DFT results

Crystal  Symmetry  System  Theory  Result
SrPdSnGe2  I4mm  (100) surface, ending in SrPdSnGe2 over SrPdSnGe2  DFT (r2SCAN)  Pd surface-atom displacement along the outward normal, referenced to the slab center -0.26 Å; Sn surface-atom displacement along the outward normal, referenced to the slab center 0.16 Å; Sr surface-atom displacement along the outward normal, referenced to the slab center -0.09 Å
orthorhombic iron disilicide(100) surface  -  Fe termination above 4 Si  DFT (r2SCAN)  Fe surface-atom displacement along the outward normal, referenced to the slab center -0.14 Å
SrMgB2O5  P21/c  (001) surface, ending in O over Sr  DFT (r2SCAN)  O surface-atom displacement along the outward normal, referenced to the slab center -0.02 Å
tetragonal SrRu₂P₂(103) surface  I4/mmm  Ru termination above P  DFT (r2SCAN)  Ru surface-atom displacement along the outward normal, referenced to the slab center -0.14 Å
Cr2N  P-31m  (10-10) surface, ending in half a plane of Cr2N over Cr2N and Cr2N  DFT (r2SCAN)  Cr surface-atom displacement along the outward normal, referenced to the slab center -0.10 Å; N surface-atom displacement along the outward normal, referenced to the slab center 0.12 Å
monoclinic Zr₈C₂N(110) surface  C2/m  a half-occupied layer of N termination above Zr  DFT (r2SCAN)  N surface-atom displacement along the outward normal, referenced to the slab center -0.74 Å
MnFe3Si8  P4/mmm  (104) surface, ending in 4 Si over MnFe3  DFT (r2SCAN)  Si surface-atom displacement along the outward normal, referenced to the slab center -0.11 Å
Li2BeF4  R-3  (21-31) surface, ending in Li over Li and 3 F  DFT (r2SCAN)  Li surface-atom displacement along the outward normal, referenced to the slab center -0.76 Å